Calculated properties

orthorhombic MnFe7B4 (space group No. 38) by DFT-r2SCAN -> magnetic moment 1.59 μB per atom
monoclinic Sb2SiS5 (space group No. 9) by r²SCAN+rVV10 -> calculated band gap 1.62 eV
NaLiB4O7 (space group Fdd2) by DFT-r2SCAN -> shear modulus 46 GPa, Young's modulus 112 GPa
monoclinic Mg9Sb4As2 (space group No. 12), (110) slab by r²SCAN+rVV10 -> surface energy 0.65 J/m²
cubic Cs2AgScF6 (space group No. 225) by DFT-HSE06 -> calculated least direct gap 5.97 eV
triclinic Cu2SeO6 (space group No. 2) by r²SCAN+rVV10 -> formation energy -0.63 eV per atom
orthorhombic TiMoMnRu3Ga2 (space group No. 67), double counting: fixed, bands: pbesol, kelvin: 600 by PBEsol+DMFT at 600 K with a fixed double counting -> magnetic ions' share of the states at the poorer edge of the gap by DMFT, taken as 0 if there is no gap or a wide band sets it 0.00 %
rhombohedral MgScZrN3 (space group No. 160) by DFT-HSE06 -> calculated least direct gap 3.31 eV, calculated band gap with spin-orbit coupling 2.46 eV
Ti3Mn4Ru2Ge3 (space group I4/mmm) by DFT-r2SCAN -> shear modulus 63 GPa, Young's modulus 164 GPa
cubic MnCoIrSi (space group No. 216), (110) slab by r²SCAN+rVV10 -> work function 4.79 eV
Cu2Ru2O5 (space group P-1) by DFT-r2SCAN -> density 6.10 g/cm³, energy above competing phases 135 meV/atom, cohesive energy 4.67 eV/atom, states at Fermi level 0.26 per eV per atom
hexagonal Mn3Al (space group No. 194), (10-10) slab by DFT-r2SCAN -> surface energy 1.54 J/m²
monoclinic CrTiO4 (space group No. 9) by r²SCAN+U -> volume 9.8 Å³ per atom
trigonal Li5Hf3Ti4Te14 (space group No. 164) by DFT-r2SCAN -> density 6.25 g/cm³, energy above competing phases 11 meV/atom, cohesive energy 3.97 eV/atom, states at Fermi level 0.35 per eV per atom
tetragonal ZrNbCo4Sn2 (space group No. 123), (100) slab by r²SCAN+rVV10 -> surface energy 2.15 J/m²
trigonal Ba2MnAuTe2F3 (space group No. 164) by r²SCAN+rVV10 -> formation energy -2.40 eV per atom
monoclinic Pb3Os2O8 (space group No. 10) by DFT-HSE06 -> largest atomic moment 1.26 μB, magnetisation 0.00 T
cubic TiV2O4 (space group No. 227), (210) slab by r²SCAN+U -> surface energy 1.72 J/m²
Cs2Mn3S4 (space group Ibam) by DFT-r2SCAN -> formation energy -1.33 eV per atom
tetragonal Sr2Mn2OSe2F2 (space group No. 139) by DFT-r2SCAN -> largest atomic moment 3.94 μB, magnetisation 0.00 T, lead of parallel spins over the best other order -159 meV per magnetic atom
Cr6SbSe5 (space group P-62m) by r²SCAN+rVV10 -> lead of the lowest order, collinear or not, over parallel spins 0.0 meV per magnetic atom
MgTi3V9O16 (space group R-3m) by r²SCAN+U -> volume 10.7 Å³ per atom
tetragonal VI3 (vanadium triiodide) (space group No. 84) by r²SCAN+U+rVV10 -> volume 37.0 Å³ per atom
rhombohedral Hf2ZrNi9 (space group No. 166), (01-12) slab, no spin by DFT-r2SCAN -> surface energy 2.43 J/m²
tetragonal SrLa5Ni2N6 (space group No. 99) by DFT-r2SCAN -> calculated band gap 0.00 eV
orthorhombic MnAlSi2 (space group No. 63) by DFT-r2SCAN -> volume 15.4 Å³ per atom
trigonal YCo2ScO6 (space group No. 157) by DFT-HSE06 -> calculated band gap 1.84 eV
monoclinic HfTi2O6 (space group No. 15) by DFT-r2SCAN -> magnetic moment 0.00 μB per atom
tetragonal LiTmTa5 (space group No. 129) by DFT-r2SCAN -> density 12.80 g/cm³, energy above competing phases 52 meV/atom, states at Fermi level 1.12 per eV per atom
orthorhombic NbGa3B2 (space group No. 25) by DFT-r2SCAN -> magnetic moment 0.00 μB per atom
La2AlSe5 (space group P1) by r²SCAN+rVV10 -> density 5.53 g/cm³, energy above competing phases 38 meV/atom, cohesive energy 5.00 eV/atom
tetragonal CsMnAs (space group No. 129) by r²SCAN+rVV10 -> formation energy -0.68 eV per atom